DFT results

Formula & Symmetry & Case & Method & Remark & Result \\
\hline
CHCHCHCHCH/Ru(10-11) & - & - & rev-vdW-DF2 & - & shortest bond from adsorbate C to surface Ru 2.06 Å; shortest bond from adsorbate H to surface Ru 1.88 Å; longest C-C bond length within the adsorbate 1.46 Å; C-H bond length within the adsorbate 1.19 Å \\
amorphous-phase GeO2 & - & reaction Ge-O + H2 → Ge-H + H-O of one molecule with one Ge-O bond, single typical site: bond length 1.74 Å, Ge under attack with 4 O neighbors, departing O with 2 Ge neighbors and a bond angle of 126° & PBE0-D3(BJ) on r2SCAN+rVV10 geometries & not checked against measurements; a learned potential made the glass & energy of the molecule beside the bond before it reacts (relative to the free gas and the empty glass) -0.10 eV \\
CuCl(C2H4) → CuCl + C2H4 (gas phase) & - & - & B2GP-PLYP-D3(BJ)//ωB97X-D3(BJ) & not checked against measurements & bond dissociation energy at 0 K 1.76 eV \\
cubic Cu (copper) & Fm-3m, #225 & substitutional Ag-F pair (both on Cu sites), 108-site supercell, 2.82 Å apart, on lattice sites 2.53 Å apart, sharing no host neighbours & PBEsol on rescaled r2SCAN geometries & the same calculation in r2SCAN missed its lab check on indium's pairs in Cu and Ag & binding energy (positive if they attract) 0.150 eV \\
the aqueous cleavage of the Si-N bond of Si(NH2)3-NHSi(NH2)3 (a cluster model of silicon nitride) by water (helped by H3PO4) & - & 3 further explicit waters, etchant at 1 mol/L, associative path & r2SCAN-D4/SMD//B3LYP-D4 & this method missed its lab check & Gibbs energy of the fourth transition state relative to the separated reactants (Si-N breaks, 25 °C) -56.5 kJ/mol; Gibbs energy of the product complex relative to the separated reactants (25 °C) -128.4 kJ/mol \\
amorphous SiO2 with 4.1 OH per nm² & - & reaction O-H* + MoCl5 → O-MoCl4* + HCl at a full inhibitor layer of acetic acid (bound by AcOH + OH* → C2H3O2* + H2O; 3.4 per nm²), 1.45 nm² cell, gas at 10 Pa & transition-state theory on r2SCAN+rVV10 & not checked against measurements; one patch of a glass that a learned potential made; the slab has a lower form; with estimated vibrations & log10 of the prefactor of the reaction from the adsorbed state in s⁻¹ (400 °C) 13.2; log10 of the rate constant of the reaction from the adsorbed state in s⁻¹ (400 °C) -5.6 \\
gas-phase reaction TaMe3 → TaMe2 + Me & - & - & ωB97M-V//PBE0-D3(BJ) & spin-contaminated; a ground state's spin is unsure & bond dissociation enthalpy at 298 K 308.8 kJ/mol; Gibbs energy of reaction at 298 K and 1 bar 268 kJ/mol; Gibbs energy of reaction at 500 K and 1 bar 239 kJ/mol; Gibbs energy of reaction at 700 K and 1 bar 210 kJ/mol \\
low-density a-InGaZnO4 (ρ = 4.75 g/cm³) & - & In atom (bonded to 5 O; to 6 O without the defect; 2.68 Å from the defect) at an O vacancy (charge +2; the missing O was bonded to 2 In, 1 Ga and 1 Zn; nearest metals Ga at 2.1 Å, In at 2.2 Å, In at 2.7 Å, Zn at 2.9 Å and Ga at 3.1 Å) & r²SCAN & not checked against measurements; a learned potential made the glass; includes a lasting rearrangement of the glass; without the cell's charged background, about 0.2 eV higher per unit of positive charge; with the core hole its sign may differ & initial-state In 1s binding-energy shift (relative to its element's mean in the defect-free film) 0.57 eV; initial-state In 1s binding-energy shift (relative to the same atom without the defect) 0.74 eV \\
amorphous 2:1:3 indium-gallium-zinc oxide & - & H atom (neighbours In at 1.93 Å (which has 5 O), In at 2.00 Å (5 O); nearest O at 2.54 and 2.59 Å) at an O vacancy holding one H (charge 0; as H on metal; the missing O was bonded to 3 In and 1 Zn; nearest metals In at 2.0 Å, In at 2.1 Å, Zn at 2.4 Å, Zn at 3.2 Å and Zn at 3.2 Å) & r²SCAN & not checked against measurements; a learned potential made the glass; it may ionize in a larger cell; this form is never the stable one in HSE06 & isotropic ¹H hyperfine coupling 17.2 MHz; principal ¹H hyperfine value (smallest in size) 16.5 MHz; principal ¹H hyperfine value (middle in size) 16.6 MHz; principal ¹H hyperfine value (largest in size) 18.5 MHz \\
fluorite CoSi2(110) with one adsorbed N atom per cell & - & 120 Å² surface cell & r²SCAN & the bare face reconstructs in this cell & mean Co-N bond length between added atoms and the substrate 2.16 Å; mean Si-N bond length between added atoms and the substrate 1.66 Å \\
cubic NiAl (nickel monoaluminide) & Pm-3m, #221 & Cl interstitial (Cl_i), Cl at its preferred site, with 2 Ni and 2 Al in its coordination shell & r²SCAN & rough, from a coarse k-mesh & relaxation volume 25.8 Å³ \\
amorphous indium zinc oxide with an atomic In:Zn ratio of 1:5 & - & O atom (bonded to 4 Zn; 3.89 Å from the defect) at interstitial H (charge -1; as H on metal; nearest metals Zn at 1.6 Å, Zn at 1.7 Å, Zn at 2.4 Å, Zn at 2.6 Å and Zn at 3.1 Å) & HSE06 on r2SCAN geometries & such values missed their lab check; a learned potential made the glass; usually not the lowest form at this charge & quadrupole coupling C_Q of ¹⁷O 2.99 MHz \\
TiN(111), with a full layer of O in the places of the next N, and H on one O in three & - & etch step *Ti + *OH + HBr(g) → *Ti-Br + H2O(g) (HBr turning OH into H2O), 0.93 nm² supercell & r2SCAN+rVV10 & - & zero-point correction to the reaction energy (from the separated reactants to the separated products) 0.06 eV \\
interstitial carbon in the asymmetric (2 -3 5)/(-1 0 -1) boundary with 104° misorientation in MnP-structured NiSi & - & site ranked 104 of 147 by stability with a machine-learned interatomic potential (1 = most stable), 0.79 solute atoms/nm² & GGA-PBEsol & not checked against measurements; may depend on the cell's size & segregation energy from its most stable site in bulk NiSi (negative if bound) -0.05 eV \\
monoclinic ZrO2 & P21/c & interstitial Si & HSE & - & distance from the Si atom to its nearest neighbour, O (charge +4) 1.70 Å; distance from the Si atom to its nearest neighbour, O (charge +2) 1.67 Å; distance from the Si atom to its nearest neighbour, O (charge 0) 1.77 Å \\
cubic Fe (iron) & Im-3m, #229 & N at a vacancy trap site, FM, with equilibrium vacancies, at 1 bar N2, compound formation neglected & r2SCAN on rescaled RPBE geometries & not checked against measurements; this functional tends to overestimate metals' moments & log10 of the solubility in N atoms per host atom (100 °C) -22.3; log10 of the solubility in N atoms per host atom (400 °C) -14.0; log10 of the solubility in N atoms per host atom (800 °C) -10.1 \\